Simulation summary

| Crystal | Space group | Case | Method | Remark | Ionization energy [eV] | expt. |
|---|---|---|---|---|---|---|
| Al₅P₂As₃ (100) surface | I-4m2, tetragonal | 5.9 Å thick | WC | - | 5.27 | - |
| GeCrTe3 | - | Sb substituting for Ge in a sheet, 1 in 6 | GGA-PBEsol | doubtful | 4.99 | - |
| delafossite RhAgO₂ (11-20) surface | R-3m, rhombohedral | 6.2 Å thick | GGA-PBE | - | 4.45 | - |
| MoSTe | P63mc | sheet, 1 layer | r²SCAN+rVV10 | doubtful | 4.59 | - |
| β-Mg2P2O7 | C2/m | (110) surface, 10.0 Å film | GGA-PBE | - | 7.37 | - |
| MoSe₂ | - | freestanding sheet | GGA-PBEsol | - | 5.35 | - |
| θ-Al2O3 | C2/m | (100) surface, 11.6 Å film | GGA-PBE | - | 6.93 | - |
| Al₂CrMnO₄Cl₄ | Fmm2, orthorhombic | freestanding sheet, number of layers: 2 | rVV10 | doubtful | 6.20 | - |
| CuAuLi₄Sb₂ (11-20) surface | R3m, rhombohedral | 11.3 Å thick | LDA | - | 3.67 | - |
| GaCaGeH (11-20) surface | P3m1, trigonal | 8.3 Å thick | revPBE | - | 4.05 | - |
| zinc blende GaSb (110) surface | F-43m, cubic | 11.0 Å thick | LDA | - | 4.71 | ionisation energy 4.76 eV (single crystal, (110) face, photoelectric threshold) |
| rutile-type SiO₂ (110) surface | - | 8.9 Å thick | r²SCAN | - | 8.09 | SiO2 (amorphous): ionisation energy 9.4 eV |
| AlIn₂PSb₂ (010) surface | Cm, monoclinic | 6.6 Å thick | GGA-PBEsol | - | 5.01 | - |
| PtSeTe | P3m1 | (11-20) surface, 3.9 Å film | optB88-vdW | - | 4.81 | - |
| In₃AlSe₄ | - | Sn-for-In substitution (Sn(In)) (site 2 of 3) in a sheet, 1/9 substitution | HSE | doubtful | 5.01 | - |
| BaNaP (10-10) surface | P-62m, hexagonal | 20.4 Å thick | B3LYP | - | 2.71 | - |